Compound & System & Theory & Remark & Result \\
\hline
tungsten (110) surface with an ordered (2×1) oxygen adlayer in three-fold hollows at half-monolayer coverage & reaction Ru(EtCp)2 → Ru(EtCp)* + EtCp* (Ru(EtCp)2 = bis(ethylcyclopentadienyl)ruthenium), at a gas pressure of 10 Pa, in a 1.13 nm² simulation cell & transition-state theory on r2SCAN+rVV10 & this method missed its lab check on sticking probabilities; the saddle covers only part of the step; with estimated vibrations & lg(r_net / s⁻¹) per site, competing pathways excluded, T = 150 °C -3.6; lg(r_net / s⁻¹) per site, competing pathways excluded, T = 250 °C -3.1; lg(r_net / s⁻¹) per site, competing pathways excluded, T = 350 °C -2.7; lg(r_net / s⁻¹) per site, competing pathways excluded, T = 450 °C -2.4 \\
Mo(110) (clean surface) & reaction Ta(NtBu)(NMe2)3 → Ta(NtBu)(NMe2)2* + NMe2* (Ta(NtBu)(NMe2)3 = (tert-butylimido)tris(dimethylamido)tantalum) at a full inhibitor layer of (dimethylamino)trimethylsilane (bound by SiMe3(NMe2) → SiC5H14N* + ½ H2; 2.0 per nm²), less one molecule per cell,, at a gas pressure of 10 Pa, in a 1.54 nm² simulation cell & transition-state theory on rev-vdW-DF2//r2SCAN+rVV10 & not checked against measurements; the product can fall back, so it assumes a further step that takes 1 s; with estimated vibrations & lg(r_net / s⁻¹) per site, competing pathways excluded, T = 150 °C -3.3; lg(r_net / s⁻¹) per site, competing pathways excluded, T = 250 °C -2.5; lg(r_net / s⁻¹) per site, competing pathways excluded, T = 350 °C -2.5 \\
bare TiN(100) & reaction MoO2Cl2 → MoO2Cl* + Cl* at a full inhibitor layer of 2,2,6,6-tetramethyl-3,5-heptanedione (enol) (bound by Hthd → C11H19O2* + ½ H2; 1.7 per nm²), 1.78 nm² cell, gas at 10 Pa & transition-state theory on rev-vdW-DF2//r2SCAN+rVV10 & not checked against measurements; from a constrained structure, not a true saddle; its electronic state is in doubt; the adsorbed precursor is ionized, so this holds only at about one per cell; the rate leaves out the wait in a deeper state, so may be far too fast; the top may be a constrained point on the way into the layer; with estimated vibrations & lg(r_net / s⁻¹) per site, competing pathways excluded, T = 250 °C 4.2; lg(r_net / s⁻¹) per site, competing pathways excluded, T = 400 °C 3.9; lg(r_net / s⁻¹) per site, competing pathways excluded, T = 550 °C 3.4 \\
Cu2O(100) with 5.6 bridging OH per nm² (a model of copper's native oxide), carrying the product of Ru(cymene)(chd) → C16H21Ru* + H* (by C-H scission, and then H2O leaves to the gas, taking the surface's OH with it) & reaction Ru(cymene)(C6H7)* + H2 → RuH(C6H7)(cymene·H)*, at a gas pressure of 10 Pa, in a 1.43 nm² simulation cell & transition-state theory on rev-vdW-DF2//r2SCAN+rVV10 & not checked against measurements; a lower path may exist; the precursor's own reaction is doubtful; the product can fall back, so it assumes a further step that takes 1 s; with estimated vibrations & lg(r_net / s⁻¹) per site, competing pathways excluded, T = 150 °C -22.8; lg(r_net / s⁻¹) per site, competing pathways excluded, T = 250 °C -20.4; lg(r_net / s⁻¹) per site, competing pathways excluded, T = 350 °C -18.7; lg(r_net / s⁻¹) per site, competing pathways excluded, T = 450 °C -17.6 \\
amorphous SiO₂ with a methylated surface, used as a model of SiOCH, having 2.8 Si-CH₃ and 1.4 OH per square nanometer & reaction O-[C3H9Si]* + Cu(dmap)2 → O-Cu(dmap)* + [C3H9Si]dmap (Cu(dmap)2 = bis(1-dimethylamino-2-propoxo)copper) at a full inhibitor layer of (dimethylamino)trimethylsilane (bound by SiMe3(NMe2) + H* → SiC3H9* + C2H7N; 0.7 per nm²), at a gas pressure of 10 Pa, in a 1.45 nm² simulation cell & transition-state theory on rev-vdW-DF2//r2SCAN+rVV10 & not checked against measurements; one patch of a glass that a learned potential made; the slab may have a lower form; with estimated vibrations & lg(r_net / s⁻¹) per site, competing pathways excluded, T = 150 °C -12.3; lg(r_net / s⁻¹) per site, competing pathways excluded, T = 250 °C -10.4; lg(r_net / s⁻¹) per site, competing pathways excluded, T = 350 °C -9.2 \\
Ru(0001) (clean surface) & reaction AlEt3 → AlEt2* + Et* (AlEt3 = triethylaluminium) at a full inhibitor layer of butanethiol (bound by BuSH → C4H9S* + ½ H2; 5.7 per nm²), less one molecule per cell,, at a gas pressure of 10 Pa, in a 1.57 nm² simulation cell & transition-state theory on optB88-vdW//r2SCAN+rVV10 & not checked against measurements; from a constrained structure, not a true saddle; the product can fall back, so it assumes a further step that takes 1 s; the top may be a constrained point on the way into the layer; with estimated vibrations & lg(r_net / s⁻¹) per site, competing pathways excluded, T = 150 °C -10.4; lg(r_net / s⁻¹) per site, competing pathways excluded, T = 250 °C -11.5; lg(r_net / s⁻¹) per site, competing pathways excluded, T = 350 °C -12.1 \\
Cu(111) (clean surface) & reaction C8H17S* + H2O → OctSH + OH* at a full inhibitor layer of 1-octanethiol (bound by OctSH → C8H17S* + ½ H2; 6.1 per nm²), at a gas pressure of 10 Pa, in a 1.48 nm² simulation cell & transition-state theory on optB88-vdW//r2SCAN+rVV10 & r2SCAN+rVV10 missed its lab check on layers' densities and losses; a higher saddle may lie on the way; a lower path may exist & lg(r_net / s⁻¹) per site, competing pathways excluded, T = 150 °C -21.3; lg(r_net / s⁻¹) per site, competing pathways excluded, T = 250 °C -15.5; lg(r_net / s⁻¹) per site, competing pathways excluded, T = 350 °C -11.6; lg(r_net / s⁻¹) per site, competing pathways excluded, T = 450 °C -8.7 \\
amorphous Al₂O₃ with 7.2 OH/nm² & reaction O-H* + ZnEt2 → O-ZnEt* + C2H6 (ZnEt2 = diethylzinc) at a full inhibitor layer of aniline (bound by aniline + OH* → C6H6N* + H2O; 4.5 per nm²), at a gas pressure of 10 Pa, in a 1.11 nm² simulation cell & transition-state theory on r2SCAN+rVV10 & not checked against measurements; one patch of a glass that a learned potential made; the slab has a lower form; with estimated vibrations & lg(r_net / s⁻¹) per site, competing pathways excluded, T = 150 °C -17.1; lg(r_net / s⁻¹) per site, competing pathways excluded, T = 250 °C -14.1; lg(r_net / s⁻¹) per site, competing pathways excluded, T = 350 °C -12.0 \\
β-Si3N4(0001) with 6.0 OH and 6.0 NH per nm², carrying the product of O-H* + MoCp2H2 → O-MoH(C5H5)2* + H2 & reaction MoH(C5H5)2* + H2 → MoH2(C5H5)2* + H* (with that H on an atom that held the fragment, and then MoC10H12 leaves to the gas), at a gas pressure of 10 Pa, in a 1.50 nm² simulation cell & transition-state theory on ωB97M-V//r2SCAN+rVV10 & not checked against measurements; an upper limit; the slab has a lower form & lg(r_net / s⁻¹) per site, competing pathways excluded, T = 150 °C -15.0; lg(r_net / s⁻¹) per site, competing pathways excluded, T = 250 °C -11.6; lg(r_net / s⁻¹) per site, competing pathways excluded, T = 350 °C -9.2; lg(r_net / s⁻¹) per site, competing pathways excluded, T = 450 °C -7.5 \\
amorphous Ta₂O₅ (4.7 OH·nm⁻²) following chemisorption of Mo(cht)(CO)₃ as Mo(cht)(CO)₂* + CO & reaction Mo(cht)(CO)2* + H2 → Mo(cht)(CO)(H2)* + CO, at a gas pressure of 10 Pa, in a 1.27 nm² simulation cell & transition-state theory on ωB97M-V//r2SCAN+rVV10 & not checked against measurements; one patch of a glass that a learned potential made; the ligand could probably leave far faster unaided; the slab has a lower form; with estimated vibrations & lg(r_net / s⁻¹) per site, competing pathways excluded, T = 150 °C -11.3; lg(r_net / s⁻¹) per site, competing pathways excluded, T = 250 °C -8.0; lg(r_net / s⁻¹) per site, competing pathways excluded, T = 350 °C -5.7; lg(r_net / s⁻¹) per site, competing pathways excluded, T = 450 °C -4.0 \\
wurtzite CoO(0001) with 5.7 bridging OH per nm² (a model of cobalt's native oxide) & reaction O-H* + MoO2Cl2 → O-MoO2Cl* + HCl at a full inhibitor layer of butylphosphonic acid (bound by BuPO3H2 → PC4H10O3* + H*; 2.8 per nm²), less one molecule per cell,, 1.40 nm² cell, gas at 10 Pa & transition-state theory on rev-vdW-DF2//r2SCAN+rVV10 & not checked against measurements; this method nearly closes the oxide's gap; with estimated vibrations & lg(r_net / s⁻¹) per site, competing pathways excluded, T = 250 °C 4.2; lg(r_net / s⁻¹) per site, competing pathways excluded, T = 400 °C 4.2; lg(r_net / s⁻¹) per site, competing pathways excluded, T = 550 °C 4.1 \\
amorphous HfO₂ with 6.7 OH/nm² & reaction [C4H9S]* + ZrCp(NMe2)3 → NMe2* + [C4H9S]Zr(C5H5)(NMe2)2 (ZrCp(NMe2)3 = (cyclopentadienyl)tris(dimethylamido)zirconium) at a full inhibitor layer of butanethiol (bound by BuSH + OH* → C4H9S* + H2O; 3.3 per nm²), less one molecule per cell,, at a gas pressure of 10 Pa, in a 1.19 nm² simulation cell & transition-state theory on rev-vdW-DF2//r2SCAN+rVV10 & not checked against measurements; in the adsorbed product the ligand only bridges to the surface; no saddle was found; one patch of a glass that a learned potential made; the products lie above the transition state; with estimated vibrations & lg(r_net / s⁻¹) per site, competing pathways excluded, T = 150 °C -10.0; lg(r_net / s⁻¹) per site, competing pathways excluded, T = 250 °C -7.4; lg(r_net / s⁻¹) per site, competing pathways excluded, T = 350 °C -5.7 \\